DFT results

Formula & Space group & System & Theory & Remark & Result \\
\hline
Hf$_{3}$FeIr$_{2}$ & P4/mmm & in the Hf$_{3}$FeCo$_{2}$ lattice & MS0 & doubtful & magnetic moment per atom 0.2 Bohr magnetons per atom \\
URuIn$_{5}$ & P4/mmm & - & optB86b-vdW & not the ground state & calculated band gap E$_{g}$ 0.0 eV \\